Within transition-state theory on r2SCAN+rVV10, the reaction aniline → C6H6N* + H* (by C-H scission) on Ru(0001), with a full layer of H in fcc hollows (1.01 nm² cell, gas at 10 Pa) (remark: this method missed its lab check on sticking probabilities; assumes that the H is carried off; with estimated vibrations) is found to have a log₁₀ of the net reaction rate per surface site (s⁻¹) at 150 °C, side reactions ignored of -15.9, a log₁₀ of the net reaction rate per surface site (s⁻¹) at 250 °C, side reactions ignored of -12.9, a log₁₀ of the net reaction rate per surface site (s⁻¹) at 350 °C, side reactions ignored of -10.8 and a log₁₀ of the net reaction rate per surface site (s⁻¹) at 450 °C, side reactions ignored of -9.3.
The reaction O-H* + Ru(EtCp)2 → O-Ru(EtCp)* + EtCpH (Ru(EtCp)2 = bis(ethylcyclopentadienyl)ruthenium) at a full inhibitor layer of trimethoxy(propyl)silane (bound by Si(nPr)(OMe)3 + H* → SiC5H13O2* + CH4O; 1.6 per nm²), less one molecule per cell, on a-Ta2O5 with a surface OH coverage of 4.7 per nm² (1.27 nm² cell, gas at 10 Pa) was studied in transition-state theory on r2SCAN+rVV10 (remark: not checked against measurements; from a constrained structure, not a true saddle; one patch of a glass that a learned potential made; the product can fall back, so it assumes a further step that takes 1 s; the slab has a lower form; with estimated vibrations), where its log₁₀ of the net reaction rate per surface site (s⁻¹) at 150 °C, side reactions ignored equals -10.3, its log₁₀ of the net reaction rate per surface site (s⁻¹) at 250 °C, side reactions ignored equals -9.9 and its log₁₀ of the net reaction rate per surface site (s⁻¹) at 350 °C, side reactions ignored equals -7.7.
The reaction O-H* + AsH3 → O-AsH2* + H2 on amorphous Al2O3 with 7.2 OH per nm² (1.11 nm² cell, gas at 10 Pa) was studied in transition-state theory on r2SCAN+rVV10 (remark: this method missed its lab check on sticking probabilities; a lower path may exist; a product has no bond to the surface, and might desorb; includes a surface proton's move; one patch of a glass that a learned potential made; the slab has a lower form), where its log₁₀ of the net reaction rate per surface site (s⁻¹) at 150 °C, side reactions ignored equals -17.7, its log₁₀ of the net reaction rate per surface site (s⁻¹) at 250 °C, side reactions ignored equals -14.3, its log₁₀ of the net reaction rate per surface site (s⁻¹) at 350 °C, side reactions ignored equals -11.9 and its log₁₀ of the net reaction rate per surface site (s⁻¹) at 450 °C, side reactions ignored equals -10.2.
Within transition-state theory on r2SCAN+rVV10, the reaction Mo(CO)6 → Mo(CO)6* (between the inhibitors) at a full inhibitor layer of 2,2,6,6-tetramethyl-3,5-heptanedione (enol) (bound by Hthd → C11H19O2* + ½ H2; 1.3 per nm²) on clean (110) facet of Mo (1.54 nm² cell, gas at 10 Pa) (remark: not checked against measurements; from a constrained structure, not a true saddle; the top may be a constrained point on the way into the layer; with estimated vibrations) is found to have a log₁₀ of the net reaction rate per surface site (s⁻¹) at 150 °C, side reactions ignored of 3.3, a log₁₀ of the net reaction rate per surface site (s⁻¹) at 250 °C, side reactions ignored of 2.3 and a log₁₀ of the net reaction rate per surface site (s⁻¹) at 350 °C, side reactions ignored of 1.7.